Simulation summary

Crystal	Space group	Method	Calculated E_g [eV]
AgSeO3	No. 11	DFT (PBEsol)	0.70